DFT results

r²SCAN gives an O atom (bonded to 3 In and 1 Zn; 3.19 Å from the defect) at an O vacancy with one H 3.7 Å away (charge +1; as H on metal; the missing O was bonded to 3 In and 1 Zn; the metals nearest to the vacant site are Zn at 1.6 Å, In at 2.1 Å, In at 2.6 Å, Zn at 3.0 Å and In at 3.0 Å) in amorphous multicomponent oxide with In, Ga and Zn cations in a mole ratio of 5:1:3 (remark: not checked against measurements; a learned potential made the glass; without the cell's charged background, about 0.2 eV higher per unit of positive charge; with the core hole its sign may differ) an O 1s BE shift (initial state only) vs. mean O BE of the defect-free film of 0.33 eV and an O 1s binding energy shift in the initial-state approximation, relative to the same atom without the defect of -0.01 eV.